Simulation summary

We ran SevenNet-l3i5 (machine-learned potential) on a neutral Al antisite on the In site (Al$_{In}$) in ordered In$_{0.5}$Al$_{0.5}$N in Pmn2$_1$ (supercell size: 32 atoms, reference: pure elements) and found that its formation energy is -3.0 eV. We ran DFT-PBEsol on Pd on the Au site (Pd$_{Au}$) (2-fold site) in Au$_2$P$_3$ in C2/m (1/12 substitution) and found that its substitution energy is -0.3 eV. We ran DFT-PBE on Co$_3$Pd in Imm2 and found that its density of states within about 0.2 eV of the Fermi level is 0.914 states/eV per atom, its mean Fermi velocity is 3.308 10⁵ m/s, its spin polarisation near the Fermi level is -69.96 % and its largest spin moment on one atom is 1.748 μB. We ran DFT-PBEsol on the (010) surface of TiNbCN in C2/m (4.6 Å film) and found that its surface energy is 3.3 J/m2. When neutral interstitial N (N$_{i}$) in anti-rutile dititanium nitride (titanium-rich, 24 atoms/cell) is calculated with DFT-r2SCAN, the formation energy is 2.7 eV. We ran SevenNet-l3i5 (machine-learned potential) on Zn3Al2Si3N8 in Pm and found that its formation energy is -0.9 eV/atom. When N on the O site (N$_{O}$) (6-fold site) in A-type yttrium oxide (with 11.1% nitrogen) is calculated with DFT-r2SCAN, the theoretical widest gap near the Fermi level is 2.467 eV and the theoretical gap between filled and empty levels is 0.740 eV. Experimentally, undoped Y2O3 (cubic, Ia-3) has a band gap of 5.6 eV. When SrCaN (110) in P2/m (12.6 Å slab) is calculated with DFT-PBEsol, the surface energy is 0.6 J/m2. We ran DFT-r2SCAN on a neutral B interstitial in TiNbB2 in Amm2 (28-atom cell) and found that its largest shift of a host atom is 0.446 Å. When neutral interstitial Zr (Zr$_{i}$) in ordered Zr$_{0.5}$Ti$_{0.5}$Si in Pmn2$_1$ (simulation box of 32 atoms) is calculated with DFT-PBE, the largest shift of a host atom is 3.064 Å. When ordered Si$_{0.5}$Sn$_{0.5}$ (010) in Imm2 (6.3 Å layer with hydrogen surface passivation) is calculated with DFT (LDA), the electron affinity is 4.0 eV. When ordered AlP$_{0.2}$As$_{0.8}$ in R3m is calculated with PET-MAD-S 1.6 (machine-learned potential), the elastic constant C44 is 35.81 GPa. When CsSnI$_2$Cl in P4/mmm is calculated with DFT (LDA), the theoretical band gap is 0.3 eV. When A15 Nb$_3$Ga is calculated with MS2, the density of states within about 0.4 eV of the Fermi level is 1.238 states/eV per atom. We ran DFT-r2SCAN on a neutral Au interstitial in AuInO2 in R-3m (28-atom cell) and found that its density of states within about 0.4 eV of the Fermi level is 0.073 states/eV per atom. When InBiGaAlSb$_4$ in I-4 is calculated with DFT-r2SCAN (remark: doubtful: the cell and its end members may not have kept one structure), the energy of mixing from In2GaAlSb4 and Bi2GaAlSb4 in the I-42m structure is 22.54 meV/atom.